K2SrTh2Mo6O24 (#2), Bi(Th) center / the study of a defect (r²SCAN, against HSE06's band edges, with one trapped carrier's self-interaction removed) / ΔE_f of the defect at midgap under optimal growth conditions for its formation: 0.75 eV
Hf5BN4 (#87) / r²SCAN+rVV10 / elongation of the equilibrium crystal shape: 1.03 / flatness of the equilibrium crystal habit: 1 / Wulff-shape surface energy Σγ_hkl A_hkl/ΣA_hkl: 2.09 J m-2 / nanoparticle formation energy (size 5 nm): -1.567 eV/atom / sphericity of the Wulff shape: 0.84
CoIn2 (#70), (011) slab / DFT (r2SCAN) (remark: on (011), O next to In, H to Co) / r2SCAN E_act for H2O_ads dissociation: 0.90 eV / dissociative adsorption barrier of gas-phase H2O (r2SCAN): 0.62 eV / H2O dissociated-state energy with the fragments next to each other (r2SCAN meta-GGA): -0.30 eV / E_TS(H2O dissociation, r²SCAN): 0.622 eV
LaCo2GeC (#63) / DFT (r2SCAN) / density: 7.60 g/cm^3 / decomposition energy (negative if stable): 76 meV atom⁻¹ / cohesive energy (E_coh): 5.30 eV/atom / total DOS at the Fermi energy: 0.39 per eV per atom
SrAg3As2 (#12) / r²SCAN+rVV10 / calculated band gap: 0.00 eV
TbBiSe3 (#160) / r²SCAN+rVV10 (remark: 4f moments left out) / magnetic moment: 0.00 Bohr magnetons per atom
SrBiO3 (P21/c) / DFT (r2SCAN) / density: 7.39 g/cm^3 / decomposition energy (negative if stable): -3 meV atom⁻¹ / cohesive energy (E_coh): 4.52 eV/atom
Ba4SrHf5O15 (#166), (01-18) slab / DFT (r2SCAN) / E_surf: 1.33 J m-2